DFT results

DFT (r2SCAN) gives La$_{2}$Pd$_{17}$ intermetallic (R$\bar{3}$m) an unscreened plasma frequency of 2.65 eV, an RMS Fermi velocity of 1.92 ×10⁵ m/s, an electrical resistivity times electron MFP of 15.9 ×10⁻¹⁶ Ω m², a minimum plasma frequency of 2.64 eV, a maximum plasma energy ħω_p of 2.68 eV and a ρλ product along the best axis of 15.8 ×10⁻¹⁶ Ω m². DFT (r2SCAN) predicts that nickel gallium silicide (Ni$_{4}$Ga$_{3}$Si) (R3) has a ⟨q$_{Bader}$⟩(Ni) of -0.34 e, a ⟨q$_{Bader}$⟩(Ga) of 0.36 e and a ⟨q$_{Bader}$⟩(Si) of 0.29 e. DFT (r2SCAN) gives Rb3Sr2PtO6 (C2/m) an effective mass of electrons of 24.00 m_0. hybrid DFT (HSE06) gives Cs$_{2}$Th(NO$_{3}$)$_{6}$ (P2$_{1}$/c) a calculated band gap E$_{g}$ of 5.81 eV. DFT (r2SCAN) gives Sc$_{6}$CSe$_{3}$S$_{2}$ (C2/m) a shortest Sc–C bond length of 2.32 Å, a shortest Sc–S bond length of 2.60 Å and a shortest Sc–Se bond length of 2.70 Å. r2SCAN+SOC predicts that rubidium sodium tungsten oxide (RbNa$_{3}$WO$_{5}$) (C2/m) has an energy separation of the spin-split valence bands of 0.00 meV, an α (VB spin splitting) of 0.00 eV Å, a SOC-induced conduction-band spin splitting of 0.00 meV and a linear spin-splitting coefficient of the conduction band of 0.00 eV Å. r2SCAN+U+rVV10 gives cesium rubidium iron bromide (CsRbFe$_{2}$Br$_{8}$) (P$\bar{1}$) an electron density-of-states effective mass of 16 m_0, a conduction band effective density of states N$_{c}$ at 300 K of 1.6e+21 per cm³, an energy of the next same-spin conduction band above the lowest conduction band of 0.00 eV, an effective hole mass of 4.4 m_0, a hole DOS mass m$_{dh}$ of 4.4 m_0 and a valence-band effective DOS at 300 K of 2.3e+20 per cm³. r2SCAN+rVV10 gives sodium neodymium samarium telluride (Na$_{3}$Nd$_{2}$SmTe$_{6}$) (C2/m) a m*$_{h}$,b of 0.48 m_0, an effective mass of holes in the a direction of 0.48 m_0 and an effective hole mass along the ab-plane normal of 1.4 m_0. DFT (r2SCAN) predicts that manganese iron arsenide (MnFeAs) (P$\bar{6}$2m) has a largest local spin moment inside an integration sphere of 3.74 μB. In experiments on MnFeAs (Cu2Sb type, P4/nmm), the ordered moment is 3.6 μB (for Mn, M(II) site, mainly Mn). r2SCAN+rVV10 predicts that Eu(OH)Br·2H$_{2}$O (P4/nmm) has an electron density-of-states effective mass of 0.26 m_0, a conduction band effective density of states N$_{c}$ at 300 K of 3.4e+18 per cm³, an energy of the next same-spin conduction band above the lowest conduction band of 0.42 eV, a ΔE from CBM to opposite-spin CBM of 0.22 eV, a hole DOS mass m$_{dh}$ of 39 m_0 and a valence-band effective DOS at 300 K of 6.1e+21 per cm³. DFT (r2SCAN) gives silver telluride (Ag$_{2}$Te) (Pmmn) a volume-normalised absorption cross-section of a small spherical particle in water over 400–700 nm of 9.5 μm²/μm³ and a volume-normalised absorption cross-section of a small spherical particle in water over 700–1350 nm of 2.5 μm²/μm³. DFT (r2SCAN) predicts that γ-Mg$_{2}$SiO$_{4}$ has an average volume of magnesium atoms by Bader partitioning of 4.4 Å^3, an average volume of silicon atoms by Bader partitioning of 2.9 Å^3 and an average volume of oxygen atoms by Bader partitioning of 13.5 Å^3. DFT (r2SCAN) gives SrPtAl$_{9}$ intermetallic (P6$_{3}$/mmc) a volume-normalised absorption cross-section of a small spherical particle in water over 400–700 nm of 8.6 μm²/μm³ and a volume-normalised absorption cross-section of a small spherical particle in water over 700–1350 nm of 3.3 μm²/μm³. DFT (r2SCAN) predicts that Ca2RuZnN (P4/mmm) has an E$_{f}$ of -0.50 eV/atom. DFT (r2SCAN) gives PdAs2 (C2/c) a single-crystal elastic constant C44 of 79.9 GPa, a single-crystal elastic constant C55 of 69.5 GPa, a single-crystal elastic constant C66 of 29.5 GPa, a single-crystal elastic constant C15 of -31.0 GPa, a single-crystal elastic constant C25 of -11.3 GPa and a single-crystal elastic constant C35 of -58.3 GPa. DFT (r2SCAN) predicts that Y$_{6}$GeS$_{5}$ (C2/m) has a volume-normalised absorption cross-section of a small spherical particle in water over 400–700 nm of 25 μm²/μm³ and a volume-normalised absorption cross-section of a small spherical particle in water over 700–1350 nm of 23 μm²/μm³.